MgSc6C2O6 (Fm-3m, no. 225) | a learned potential, quasi-harmonic to first order, on a structure that the potential relaxed and DFT didn't | MLIP-predicted c-axis CTE at room temperature 9.1 10⁻⁶/K
BaAc2GeSe2(100) surface (Pmma, no. 51) | r²SCAN+rVV10 | surface energy per unit area 0.61 J/m2
CoPt4 (I4/mmm) | PBEsol | surface energy weighted by Wulff facet area fractions 2.01 J/m2 | ECS flatness 1.06 | elongation of the equilibrium morphology 1 | degree of sphericity of the equilibrium crystal habit 0.92 | ΔEf (5 nm particle) 0.184 eV atom⁻¹
SrNb2O4 (Pbcm, no. 57), spin-paired calculation | r2SCAN | atomic volume 13.4 Å^3/atom
Zn3Ta4O13(101) surface (P-1, no. 2) | r2SCAN | surface energy per unit area 1.03 J/m2
NaTeO3F (P2_1/c, no. 14) | r²SCAN+rVV10 | ρ_calc 4.43 g/cm3 | energy relative to competing phases 19 meV atom⁻¹ | E_coh 3.83 eV atom⁻¹
Zr19Te21 (P31m, no. 157) | r2SCAN | ΔHf -1.03 eV atom⁻¹
BiCuS (P1) | r2SCAN | ρ_calc 7.06 g/cm3 | energy relative to competing phases 75 meV atom⁻¹ | E_coh 3.21 eV atom⁻¹
zinc metatitanate (Imma, no. 74) | r²SCAN+U | net magnetic moment μ 0.00 μB/atom
Zr2Ge3 (Pmmn, no. 59) | r2SCAN | atomic volume 18.6 Å^3/atom
BaSc31S32 (P4/mmm, no. 123) | r2SCAN | net magnetic moment μ 0.00 μB/atom
CaMgZnP2(11-1) surface (P2/m, no. 10) | r2SCAN | IP 4.05 eV
Ba4Te3 (R-3m, no. 166) | r²SCAN+rVV10 | ΔHf -1.76 eV atom⁻¹
Cu6ZnO8 (Fm-3m, no. 225), neutral O monovacancy | r²SCAN with the RPA's correction | RPA-corrected oxygen vacancy formation energy 1.37 eV
La4SiTe3 (Cmmm, no. 65) | r2SCAN | calculated energy band gap 0.00 eV
KNaLaNbO5 (P4/nmm, no. 129) | r2SCAN | net magnetic moment μ 0.00 μB/atom